Calculated properties

- SiO$_{2}$(101) (α-cristobalite, 4.9 Cl/nm²), etch step (*O)3SiCl + H2O(g) → (*O)2SiCl(OH) + *OH (H2O breaking the Si-O back bond), 1.63 nm² slab model: r2SCAN+rVV10 (remark: not checked against measurements) adsorption energy of the pre-reaction complex (negative if exothermic) -0.29 eV, E(product) − E(separated reactants) -0.14 eV